Calculated properties

crystal  functional  remark  E_f (vs. CH4(g), H2(g)) [eV]
CCH2CH2CCCHCHC(ads) on Ru(0001)  RPBE//rev-vdW-DF2  the same calculation in rev-vdW-DF2 missed its lab check  9.48